Calculated properties

compound & space group & method & remark & effective mass of electrons [m₀] \\
\hline
Sc$_6$WO$_{12}$ & R$\bar{3}$ & DFT-PBEsol & doubtful & 4.04 \\
KMg4Bi3 & R-3m & DFT-r2SCAN & - & 0.08 \\